Computed values

At the LDA on r2SCAN+rVV10 geometries level, a freestanding (001)-oriented ZrO₂ thin film 6 cation layers thick, cut from the ferroelectric orthorhombic Pca2_1 phase (polar axis: c, substitution: O → NH, number per face per cell: 1, cell area: 27 Å², face labels: by as-cut polarization) (remark: not checked against measurements; the film left that phase as it relaxed, and what it became depends on the search; rough, as the bare film leaves this phase) shows an energy change from the bare film (per O replaced by NH, taking up NH3 and giving off H2O, negative if favorable) of 0.686 eV.
According to r2SCAN on r2SCAN+rVV10 geometries, a substrate-free HfO₂ film 8 cation layers thick, cut parallel to the (100) plane of the tetragonal P42/nmc crystal (planes indexed in a 3.6 Å × 3.6 Å × 5.2 Å cell, peroxide-type O adatom coverage of 3 per 37 Å² cell on each face) (remark: not checked against measurements; it may have no barrier to the lower form; rough, as the bare film leaves this phase; only metastable) has an energy change from the bare film (per O added as a peroxide, taking up O2, negative if favorable) of 0.737 eV.
According to r2SCAN+rVV10, a freestanding (011)-oriented Hf₀.₅Zr₀.₅O₂ thin film 8 cation layers thick, cut from the ferroelectric orthorhombic Pca2_1 phase (polar direction c, Hf/Zr/Hf/Zr plane sequence, each surface loses 3 O and gains as many NH per 37 Å² cell) (remark: not checked against measurements; includes the effect of the field from its faces' net charge; it may have no barrier to the lower form; rough, as the bare film leaves this phase; only metastable) has an energy change from the bare film (per O replaced by NH, taking up NH3 and giving off H2O, negative if favorable) of 1.274 eV.